Compound, Symmetry, Method, Theoretical energy band gap [eV]
CdSnO2(OH)2, C2/m, r²SCAN, 2.39
RbAl4Sb3Te2, P-4m2, r2SCAN+rVV10, 1.37